Relaxed structures from a DFT study of these cases:
- N on Si's site with added H near the interface of nitrided SiO2 on Si(001)
- N on Si's site near the interface of nitrided SiO2 on Si(001)

They can include metastable forms and reference structures, such as a clean host or a free molecule. Learned potentials proposed many of the starting structures, and made any amorphous part.

A periodic cell (H5N10O79Si168, charge -1), relaxed in r2SCAN:
262
Lattice="12.1738 0 0 0 12.1738 0 0.1774 0.0424 29.7856" pbc="T T T"
O 0.751 5.765 0.168
O 4.859 9.84 0.184
O 7.215 2.588 0.328
Si 1.612 0.289 0.392
Si 10.693 11.722 0.354
Si 8.764 3.048 0.584
Si 4.035 5.378 0.597
Si 10.764 7.877 0.625
Si 6.356 10.363 0.634
Si 5.781 1.913 0.697
O 1.29 3.396 0.657
Si 3.413 9.273 0.748
Si 8.484 6.992 0.761
Si 0.073 6.339 1.596
Si 9.793 1.258 1.76
Si 1.411 2.204 1.778
Si 10.94 9.877 1.832
Si 4.86 3.659 1.946
Si 8.616 4.964 1.923
Si 3.746 7.289 1.916
Si 7.337 8.643 1.937
Si 6.101 0.033 2.031
Si 2.415 10.934 1.988
Si 11.644 1.84 3.133
Si 10.561 5.45 3.139
Si 8.028 0.617 3.246
Si 6.749 4.318 3.242
Si 1.83 6.754 3.172
Si 3.075 2.969 3.285
Si 5.538 7.93 3.289
Si 9.162 9.289 3.273
Si 0.59 10.309 3.274
Si 4.233 11.644 3.328
Si 2.415 4.871 4.533
Si 9.868 7.352 4.498
Si 0.034 0.028 4.57
Si 7.404 2.469 4.582
Si 11.059 3.647 4.561
Si 6.146 6.109 4.63
Si 1.244 8.518 4.627
Si 4.863 9.774 4.627
Si 3.695 1.245 4.723
Si 8.581 11.031 4.691
Si 4.262 5.495 5.908
Si 8.029 6.721 5.896
Si 1.835 0.63 5.999
Si 5.578 1.862 5.972
Si 9.245 3.051 5.957
Si 0.65 4.25 5.978
Si 11.612 7.963 5.992
Si 3.034 9.175 6.009
Si 6.717 10.384 5.962
Si 10.426 11.614 6.004
Si 6.145 0.027 7.331
Si 4.909 3.692 7.296
Si 8.611 4.901 7.283
Si 0.045 6.107 7.303
Si 3.679 7.316 7.299
Si 7.378 8.537 7.272
Si 9.882 1.253 7.384
Si 1.211 2.425 7.383
Si 11.065 9.817 7.39
Si 2.386 10.996 7.405
Si 8.002 0.617 8.648
Si 6.753 4.306 8.632
Si 5.538 7.922 8.626
Si 9.193 9.152 8.643
Si 3.08 3.069 8.654
Si 10.423 5.477 8.668
Si 1.854 6.751 8.671
Si 4.293 11.595 8.651
Si 11.699 1.656 8.849
Si 0.577 10.571 8.893
Si 3.575 1.203 9.997
Si 7.344 2.449 9.967
Si 11.046 3.624 9.983
Si 2.488 4.914 10.026
Si 6.153 6.124 10.02
Si 9.808 7.326 10.018
Si 1.247 8.597 10.028
Si 4.933 9.754 9.989
Si 8.698 10.996 10.004
N 0.075 12.133 10.024
Si 10.704 11.627 11.13
Si 1.616 0.512 11.165
Si 5.468 1.832 11.278
Si 9.193 3.083 11.311
Si 6.801 10.365 11.309
Si 0.662 4.273 11.373
Si 4.321 5.541 11.393
Si 7.985 6.722 11.385
Si 11.622 7.935 11.401
Si 3.098 9.135 11.383
Si 9.921 1.208 12.509
Si 1.277 2.365 12.61
Si 6.092 12.181 12.605
Si 4.975 3.666 12.655
Si 8.594 4.869 12.722
Si 12.22 6.089 12.74
Si 7.36 8.561 12.723
Si 11.039 9.841 12.667
Si 2.371 10.982 12.653
Si 3.714 7.361 12.809
Si 8.021 0.635 13.762
Si 3.155 3.018 13.943
Si 11.648 1.815 14.005
Si 9.2 9.217 14.029
Si 4.239 11.568 13.964
Si 6.772 4.244 14.075
Si 10.418 5.423 14.109
Si 1.831 6.728 14.126
Si 5.577 7.98 14.167
Si 0.623 10.353 14.156
Si 3.757 1.226 15.333
Si 7.453 2.343 15.278
Si 2.525 4.818 15.32
Si 9.797 7.315 15.333
Si 8.544 11.132 15.262
Si 12.196 0.049 15.493
Si 11.051 3.567 15.461
Si 6.17 6.041 15.464
Si 4.941 9.89 15.496
Si 1.184 8.525 15.57
Si 5.782 1.283 16.539
Si 9.375 2.41 16.639
Si 6.624 11.221 16.635
Si 1.873 0.916 16.705
Si 0.887 3.863 16.678
Si 4.171 5.811 16.687
Si 7.937 6.981 16.681
Si 10.124 12.177 16.662
Si 3.19 8.887 16.776
Si 11.381 8.076 16.859
H 10.799 9.446 16.936
O 3.709 7.35 17.004
O 7.232 8.484 16.988
O 1.4 2.401 17.258
H 5.636 1.861 17.903
O 0.726 4.882 17.944
O 2.337 12.152 17.98
O 9.017 3.212 18.079
O 4.229 5.161 18.193
N 9.966 11.348 18.222
N 7.185 10.808 18.312
N 3.016 9.489 18.426
O 0.421 10.479 18.376
Si 7.042 9.105 18.488
Si 1.964 10.8 18.796
Si 8.418 6.69 18.984
O 5.577 8.735 19.03
Si 8.471 11.666 19.062
Si 11.196 7.469 19.215
Si 11.198 10.582 19.189
O 8.193 1.094 19.275
O 8.145 8.287 19.376
Si 8.381 2.698 19.48
Si 0.842 5.222 19.516
O 7.153 5.852 19.532
Si 4.073 8.739 19.591
Si 3.811 5.59 19.704
N 9.951 6.207 19.657
O 0.432 6.791 19.707
O 6.908 3.294 19.866
O 3.712 7.193 19.923
N 10.969 9.019 20.039
O 2.344 4.979 20.061
O 11.885 4.346 20.28
O 1.979 11.048 20.396
O 11.331 11.703 20.38
Si 6.55 4.739 20.524
O 8.75 11.144 20.582
Si 10.365 4.801 20.683
O 4.951 4.93 20.656
N 9.389 3.3 20.778
O 4.037 9.612 20.967
Si 10.07 11.671 21.4
Si 2.911 10.575 21.629
Si 10.723 9.015 21.773
O 7.331 4.992 21.929
O 9.802 0.893 22.073
O 10.488 5.337 22.235
O 9.414 8.188 22.238
Si 9.296 2.4 22.291
O 3.473 11.93 22.308
O 10.463 10.496 22.414
O 12.018 8.475 22.59
O 2.143 9.712 22.749
O 7.836 2.237 23.025
O 5.838 0.502 23.09
O 10.372 3.003 23.324
Si 7.043 5.637 23.383
Si 10.983 4.481 23.525
O 5.445 5.524 23.471
Si 4.301 0.308 23.568
O 0.418 4.429 23.616
O 7.435 7.201 23.551
Si 0.93 9.112 23.612
Si 8.742 8.159 23.723
Si 6.983 1.227 23.986
O 2.891 5.244 24.011
O 3.844 1.761 24.165
O 8.385 9.639 24.316
O 7.785 4.763 24.532
O 7.918 0.07 24.571
Si 4.369 5.429 24.642
O 1.409 7.916 24.59
O 0.363 10.28 24.566
Si 1.567 4.642 24.723
H 9.671 7.526 24.652
O 4.153 11.388 24.754
O 10.364 5.027 24.911
O 10.282 11.44 25.096
O 6.18 1.956 25.235
Si 8.726 10.989 25.165
Si 4.621 2.453 25.444
O 4.657 4.077 25.489
O 4.518 6.787 25.509
O 1.881 3.302 25.563
Si 8.966 4.632 25.643
Si 11.657 10.914 25.751
O 1.09 5.659 25.862
O 5.354 9.388 25.914
Si 0.882 7.232 25.961
O 11.485 7.434 26.238
Si 4.354 10.654 26.165
O 9.046 3.139 26.265
Si 5.254 7.858 26.481
O 0.343 12.053 26.502
O 2.974 10.008 26.737
O 8.354 10.765 26.72
O 8.703 5.652 26.847
O 6.729 7.354 26.826
N 3.771 2.049 26.911
O 11.259 9.872 26.914
Si 2.286 2.938 27.093
O 1.68 7.791 27.235
O 9.204 8.195 27.261
Si 10.803 8.397 27.339
O 4.85 11.754 27.264
O 10.79 1.492 27.489
Si 8.143 7.004 27.505
Si 9.385 2.266 27.602
O 1.146 2.022 27.738
Si 12.236 0.844 27.779
H 7.258 1.349 27.823
O 4.278 7.946 27.773
Si 2.854 8.739 27.752
N 8.223 1.047 27.863
Si 4.206 0.852 28.068
O 2.335 4.247 28.073
Si 8.434 11.548 28.14
O 11.33 8.081 28.818
O 9.524 3.313 28.851
O 9.86 11.33 28.907
O 2.939 0.419 28.982
O 5.341 1.486 29.032
O 7.29 10.852 29.047
O 7.947 6.78 29.078
H 5.118 5.626 29.219
O 2.554 9.178 29.262
N 0.207 0.109 29.359
Si 2.095 4.695 29.637

A periodic cell (H5N10O79Si168, net moment 1 μB), relaxed in r2SCAN:
262
Lattice="12.1738 0 0 0 12.1738 0 0.1774 0.0424 29.7856" pbc="T T T"
O 0.733 5.759 0.167
O 4.839 9.813 0.185
O 7.193 2.58 0.329
Si 10.676 11.712 0.34
Si 1.593 0.278 0.379
Si 8.743 3.038 0.57
O 1.267 3.392 0.649
Si 4.012 5.371 0.583
Si 10.744 7.865 0.613
Si 6.335 10.346 0.618
Si 5.757 1.904 0.684
Si 8.461 6.979 0.749
Si 3.389 9.253 0.744
Si 0.051 6.327 1.59
Si 9.771 1.248 1.744
Si 1.388 2.196 1.762
Si 10.917 9.864 1.818
Si 4.833 3.651 1.928
Si 8.592 4.949 1.911
Si 3.718 7.268 1.92
Si 7.306 8.625 1.925
Si 6.072 0.019 2.009
Si 2.392 10.92 1.976
Si 11.62 1.828 3.117
Si 10.541 5.425 3.122
Si 7.996 0.605 3.218
Si 6.718 4.308 3.223
Si 1.803 6.725 3.181
Si 9.135 9.266 3.25
Si 3.051 2.96 3.269
Si 5.51 7.917 3.289
Si 0.568 10.287 3.259
Si 4.21 11.629 3.312
Si 12.179 0.01 4.545
Si 9.832 7.32 4.467
Si 7.363 2.455 4.555
Si 11.039 3.628 4.554
Si 2.387 4.835 4.551
Si 6.118 6.09 4.622
Si 1.219 8.5 4.619
Si 4.827 9.765 4.625
Si 3.677 1.236 4.695
Si 8.532 11.009 4.651
Si 9.199 3.049 5.918
Si 4.237 5.486 5.908
Si 8.005 6.698 5.883
Si 11.578 7.903 5.95
Si 10.379 11.583 5.947
Si 1.816 0.616 5.959
Si 5.545 1.857 5.957
Si 0.619 4.201 6.008
Si 2.997 9.171 6.017
Si 6.686 10.369 5.951
Si 6.094 0.016 7.308
Si 9.787 1.218 7.306
Si 4.889 3.685 7.292
Si 8.594 4.881 7.276
Si 12.203 6.083 7.303
Si 3.655 7.312 7.296
Si 7.342 8.513 7.253
Si 10.981 9.752 7.299
Si 1.2 2.348 7.413
Si 2.344 11.02 7.402
Si 7.948 0.597 8.626
Si 6.74 4.299 8.629
Si 5.513 7.914 8.622
Si 9.159 9.095 8.622
Si 3.062 3.088 8.668
Si 10.432 5.398 8.665
Si 1.821 6.797 8.668
Si 4.259 11.6 8.657
Si 11.598 1.486 8.8
Si 0.423 10.613 8.794
N 11.79 12.028 9.649
Si 3.714 1.268 10.008
Si 7.392 2.458 9.96
Si 11.085 3.53 10.012
Si 2.484 4.957 10.029
Si 6.151 6.123 10.017
Si 9.81 7.273 10.008
Si 1.2 8.671 10.038
Si 4.903 9.752 9.982
Si 8.601 10.946 9.967
Si 10.619 11.637 11.004
Si 5.567 1.867 11.307
Si 9.212 3.096 11.322
Si 6.754 10.349 11.314
Si 0.691 4.274 11.382
Si 4.328 5.554 11.4
Si 7.984 6.719 11.385
Si 11.61 7.925 11.395
Si 3.085 9.153 11.384
Si 2.008 0.663 11.463
Si 9.967 1.223 12.488
Si 11.077 9.87 12.616
Si 6.133 12.188 12.619
Si 1.363 2.478 12.745
Si 5.011 3.693 12.674
Si 8.614 4.885 12.731
Si 12.235 6.095 12.745
Si 7.37 8.565 12.724
Si 3.725 7.377 12.812
Si 2.475 10.957 12.763
Si 8.076 0.626 13.761
Si 11.682 1.823 14.015
Si 3.238 3.083 14.04
Si 9.229 9.25 14
Si 4.328 11.578 14.039
Si 6.807 4.259 14.092
Si 10.436 5.438 14.117
Si 1.85 6.744 14.134
Si 5.596 7.989 14.18
Si 0.64 10.373 14.161
Si 7.496 2.342 15.269
Si 9.827 7.351 15.32
Si 8.583 11.139 15.276
Si 3.805 1.245 15.383
Si 2.557 4.871 15.373
Si 12.224 0.064 15.509
Si 11.07 3.578 15.467
Si 6.199 6.055 15.481
Si 5 9.894 15.543
Si 1.206 8.543 15.578
Si 5.839 1.291 16.563
Si 1.903 0.93 16.728
Si 9.402 2.42 16.652
Si 0.907 3.881 16.694
Si 4.205 5.849 16.72
Si 7.969 7.007 16.685
Si 6.669 11.226 16.662
Si 10.155 12.188 16.68
Si 3.218 8.918 16.797
Si 11.403 8.093 16.867
H 10.819 9.462 16.933
O 3.749 7.388 17.025
O 7.251 8.497 17.004
O 1.422 2.418 17.261
H 5.724 1.896 17.917
O 0.726 4.888 17.962
O 2.351 12.17 18.005
O 9.027 3.221 18.082
O 4.261 5.188 18.215
N 9.992 11.361 18.233
N 7.219 10.813 18.331
N 3.034 9.509 18.442
O 0.438 10.489 18.379
Si 7.061 9.112 18.51
Si 1.976 10.813 18.816
Si 8.441 6.693 18.991
O 5.594 8.752 19.047
Si 8.5 11.677 19.082
Si 11.214 7.478 19.227
Si 11.221 10.591 19.206
O 8.216 1.102 19.281
O 8.162 8.286 19.39
Si 8.396 2.707 19.49
Si 0.857 5.233 19.535
O 7.174 5.844 19.514
Si 4.09 8.757 19.612
Si 3.829 5.609 19.727
N 9.973 6.213 19.661
O 0.452 6.804 19.712
O 6.921 3.297 19.872
O 3.724 7.211 19.941
N 10.984 9.027 20.044
O 2.362 4.99 20.067
O 11.903 4.359 20.302
O 1.977 11.048 20.414
O 11.354 11.711 20.394
Si 6.567 4.746 20.526
O 8.776 11.151 20.597
Si 10.379 4.807 20.698
O 4.971 4.946 20.67
N 9.404 3.307 20.784
O 4.05 9.631 20.983
Si 10.095 11.679 21.419
Si 2.914 10.583 21.647
Si 10.734 9.017 21.781
O 7.351 5.009 21.925
O 9.82 0.902 22.085
O 10.486 5.348 22.245
O 9.417 8.197 22.234
Si 9.302 2.406 22.3
O 3.468 11.945 22.314
O 10.487 10.499 22.425
O 12.029 8.466 22.588
O 2.15 9.713 22.761
O 7.836 2.24 23.021
O 5.837 0.506 23.093
O 10.37 3.013 23.335
Si 7.049 5.641 23.383
Si 10.984 4.49 23.534
O 5.453 5.511 23.471
O 7.433 7.207 23.548
Si 4.299 0.319 23.572
O 0.419 4.436 23.608
Si 0.935 9.104 23.616
Si 8.738 8.167 23.717
Si 6.982 1.234 23.986
O 2.895 5.234 24.003
O 3.844 1.773 24.164
O 8.374 9.648 24.301
O 7.794 4.766 24.527
O 7.922 0.082 24.572
Si 4.37 5.426 24.638
H 9.668 7.539 24.649
O 1.417 7.906 24.588
O 0.358 10.264 24.573
Si 1.568 4.638 24.715
O 4.144 11.397 24.756
O 10.37 5.03 24.924
O 10.277 11.431 25.098
O 6.18 1.962 25.237
Si 8.719 10.99 25.158
Si 4.62 2.459 25.446
O 4.653 4.082 25.5
O 4.512 6.791 25.494
O 1.87 3.294 25.554
Si 8.968 4.629 25.643
Si 11.652 10.902 25.752
O 1.092 5.651 25.859
O 5.346 9.388 25.907
Si 0.88 7.223 25.955
O 11.482 7.43 26.228
Si 4.344 10.651 26.16
O 9.04 3.131 26.257
Si 5.248 7.858 26.47
O 0.337 12.046 26.498
O 2.964 10.002 26.734
O 8.338 10.757 26.711
O 6.723 7.351 26.813
N 3.759 2.044 26.906
O 8.696 5.641 26.852
O 11.253 9.866 26.923
Si 2.273 2.931 27.083
O 1.673 7.781 27.233
O 9.198 8.187 27.258
Si 10.797 8.387 27.331
O 4.839 11.746 27.265
O 10.776 1.482 27.489
Si 8.133 6.997 27.495
Si 9.371 2.257 27.592
O 1.135 2.016 27.736
Si 2.847 8.729 27.743
Si 12.224 0.839 27.769
H 7.242 1.337 27.793
O 4.273 7.941 27.765
N 8.207 1.039 27.86
Si 4.189 0.845 28.058
O 2.317 4.241 28.065
Si 8.415 11.538 28.129
O 9.505 3.305 28.842
O 11.319 8.06 28.812
O 9.838 11.319 28.904
O 2.926 0.409 28.98
O 5.323 1.483 29.021
O 7.27 10.835 29.036
O 7.927 6.773 29.069
H 5.101 5.63 29.213
O 2.538 9.16 29.256
N 0.191 0.1 29.352
Si 2.073 4.688 29.624

A periodic cell (H5N10O79Si168, net moment 1 μB), relaxed in r2SCAN:
262
Lattice="12.1738 0 0 0 12.1738 0 0.1774 0.0424 29.7856" pbc="T T T"
O 0.783 5.774 0.168
O 4.882 9.842 0.183
O 7.242 2.61 0.328
Si 10.717 11.726 0.345
Si 1.633 0.292 0.381
Si 8.794 3.06 0.578
Si 4.066 5.385 0.587
Si 10.789 7.88 0.612
Si 6.382 10.365 0.619
Si 5.81 1.922 0.678
O 1.314 3.407 0.653
Si 8.51 6.993 0.75
Si 3.434 9.275 0.737
Si 0.101 6.349 1.59
Si 9.821 1.266 1.75
Si 1.437 2.212 1.765
Si 10.967 9.879 1.822
Si 4.898 3.667 1.935
Si 8.648 4.975 1.926
Si 3.774 7.294 1.907
Si 7.369 8.647 1.92
Si 6.135 0.041 2.008
Si 2.441 10.938 1.978
Si 11.67 1.852 3.121
Si 10.589 5.466 3.148
Si 8.055 0.622 3.231
Si 6.787 4.317 3.247
Si 1.855 6.765 3.163
Si 3.108 2.981 3.263
Si 5.577 7.929 3.267
Si 9.19 9.289 3.26
Si 0.617 10.311 3.263
Si 4.27 11.647 3.301
Si 0.065 0.037 4.549
Si 2.453 4.883 4.514
Si 9.896 7.372 4.512
Si 7.449 2.463 4.591
Si 11.086 3.653 4.558
Si 6.178 6.117 4.622
Si 1.267 8.524 4.622
Si 4.911 9.775 4.594
Si 3.746 1.256 4.684
Si 8.601 11.031 4.667
Si 1.885 0.646 5.946
Si 0.682 4.287 5.95
Si 4.291 5.51 5.896
Si 8.057 6.72 5.897
Si 6.751 10.379 5.948
Si 5.61 1.867 5.963
Si 9.295 3.038 5.983
Si 11.641 7.991 6.016
Si 3.09 9.165 5.962
Si 10.448 11.614 5.969
Si 6.188 0.027 7.309
Si 1.298 2.464 7.314
Si 4.95 3.711 7.274
Si 8.637 4.894 7.284
Si 0.062 6.119 7.306
Si 3.698 7.326 7.293
Si 7.4 8.534 7.27
Si 2.483 11.008 7.317
Si 9.936 1.201 7.409
Si 11.076 9.871 7.411
Si 3.121 3.127 8.633
Si 6.777 4.31 8.63
Si 5.549 7.927 8.626
Si 4.337 11.609 8.63
Si 8.025 0.603 8.657
Si 10.457 5.422 8.668
Si 1.847 6.82 8.668
Si 9.209 9.128 8.658
Si 11.865 1.593 8.805
Si 0.68 10.723 8.82
N 0.494 0.178 9.679
Si 3.67 1.258 9.956
Si 7.368 2.447 9.96
Si 11.091 3.549 10.009
Si 2.485 4.963 10.018
Si 6.151 6.122 10.019
Si 9.807 7.277 10.023
Si 1.206 8.685 10.046
Si 4.878 9.744 9.985
Si 8.543 10.925 10.018
Si 1.68 0.558 11.034
Si 5.51 1.849 11.287
Si 9.196 3.068 11.314
Si 6.693 10.329 11.342
Si 0.672 4.296 11.373
Si 4.316 5.549 11.396
Si 7.971 6.709 11.395
Si 11.589 7.943 11.405
Si 3.066 9.129 11.391
Si 10.305 11.502 11.409
Si 9.805 1.239 12.622
Si 1.24 2.359 12.576
Si 2.307 10.984 12.616
Si 6.042 12.178 12.623
Si 4.961 3.668 12.659
Si 8.576 4.854 12.729
Si 12.201 6.096 12.742
Si 7.316 8.537 12.742
Si 3.687 7.355 12.82
Si 10.948 9.745 12.786
Si 7.917 0.649 13.85
Si 3.127 2.994 13.924
Si 11.627 1.797 14.008
Si 4.173 11.574 13.962
Si 6.747 4.242 14.096
Si 10.398 5.411 14.111
Si 1.806 6.72 14.135
Si 9.113 9.158 14.119
Si 5.537 7.972 14.186
Si 0.582 10.352 14.162
Si 3.713 1.221 15.343
Si 2.491 4.794 15.309
Si 8.49 11.123 15.299
Si 7.377 2.359 15.355
Si 9.758 7.263 15.38
Si 12.159 0.039 15.508
Si 11.027 3.552 15.462
Si 6.137 6.039 15.481
Si 4.893 9.89 15.5
Si 1.152 8.519 15.572
Si 5.707 1.285 16.598
Si 1.836 0.906 16.718
Si 9.344 2.404 16.654
Si 0.859 3.853 16.684
Si 4.137 5.79 16.691
Si 7.897 6.96 16.721
Si 6.572 11.228 16.669
Si 10.085 12.167 16.676
Si 3.152 8.87 16.783
Si 11.353 8.069 16.87
H 10.764 9.436 16.922
O 3.66 7.327 16.988
O 7.228 8.486 16.992
O 1.362 2.391 17.269
O 0.718 4.889 17.935
H 5.506 1.836 17.965
O 2.316 12.137 17.978
O 9.019 3.209 18.094
O 4.199 5.146 18.195
N 9.935 11.335 18.229
N 7.148 10.805 18.335
N 2.984 9.47 18.428
O 0.396 10.476 18.374
Si 7.018 9.1 18.496
Si 1.94 10.788 18.802
Si 8.388 6.691 19.018
O 5.545 8.713 19.002
Si 8.444 11.662 19.08
Si 11.175 7.466 19.229
Si 11.177 10.577 19.197
O 8.171 1.092 19.273
O 8.119 8.291 19.394
Si 8.369 2.695 19.493
Si 0.824 5.217 19.514
O 7.12 5.86 19.563
Si 4.051 8.725 19.591
Si 3.79 5.576 19.713
N 9.929 6.207 19.666
O 0.412 6.785 19.708
O 6.896 3.295 19.864
O 3.692 7.179 19.925
N 10.954 9.016 20.045
O 2.321 4.967 20.063
O 11.862 4.335 20.26
O 1.964 11.038 20.399
O 11.313 11.703 20.378
Si 6.529 4.729 20.542
O 8.733 11.146 20.597
Si 10.351 4.794 20.687
O 4.927 4.911 20.662
N 9.377 3.296 20.786
O 4.033 9.61 20.956
Si 10.059 11.67 21.41
Si 2.911 10.574 21.628
Si 10.724 9.014 21.784
O 7.32 4.975 21.941
O 9.797 0.893 22.079
O 10.49 5.333 22.233
O 9.42 8.18 22.247
Si 9.293 2.4 22.301
O 3.477 11.93 22.299
O 10.461 10.496 22.418
O 12.027 8.478 22.588
O 2.154 9.708 22.751
O 7.832 2.24 23.03
O 5.842 0.497 23.088
O 10.372 3.003 23.327
Si 7.04 5.636 23.39
Si 10.987 4.481 23.525
O 5.441 5.533 23.472
O 7.435 7.2 23.548
Si 4.303 0.308 23.562
O 0.421 4.429 23.614
Si 0.94 9.109 23.613
Si 8.742 8.155 23.73
Si 6.985 1.223 23.986
O 2.892 5.251 24.016
O 3.849 1.762 24.159
O 8.393 9.639 24.316
O 7.783 4.767 24.541
O 7.928 0.071 24.567
Si 4.369 5.433 24.645
O 1.42 7.912 24.588
O 0.375 10.277 24.567
Si 1.568 4.644 24.724
H 9.664 7.52 24.665
O 4.152 11.389 24.75
O 10.367 5.033 24.908
O 10.296 11.444 25.087
O 6.185 1.951 25.236
Si 8.74 10.992 25.157
Si 4.628 2.454 25.436
O 4.663 4.077 25.484
O 4.526 6.785 25.519
O 1.885 3.303 25.562
Si 8.973 4.638 25.643
Si 11.67 10.92 25.746
O 1.086 5.657 25.865
O 5.361 9.389 25.909
Si 0.89 7.232 25.959
O 11.494 7.447 26.232
Si 4.362 10.656 26.159
O 9.057 3.145 26.266
Si 5.265 7.862 26.482
O 0.359 12.06 26.494
O 2.982 10.012 26.739
O 8.374 10.772 26.715
O 8.717 5.659 26.847
O 6.741 7.363 26.831
N 3.782 2.05 26.905
O 11.269 9.885 26.916
Si 2.3 2.942 27.089
O 1.693 7.789 27.233
O 9.217 8.203 27.276
Si 10.816 8.408 27.335
O 4.866 11.756 27.258
O 10.809 1.498 27.491
Si 8.155 7.009 27.504
Si 9.405 2.275 27.599
O 1.166 2.027 27.747
Si 2.865 8.74 27.748
Si 12.255 0.85 27.771
H 7.278 1.351 27.79
O 4.29 7.952 27.777
N 8.244 1.055 27.869
Si 4.226 0.857 28.058
O 2.357 4.253 28.067
Si 8.455 11.554 28.132
O 9.554 3.323 28.848
O 11.357 8.089 28.811
O 9.876 11.336 28.91
O 2.967 0.422 28.985
O 5.365 1.496 29.019
O 7.309 10.85 29.032
O 7.962 6.773 29.078
H 5.149 5.645 29.213
O 2.567 9.178 29.261
N 0.23 0.11 29.353
Si 2.122 4.702 29.628
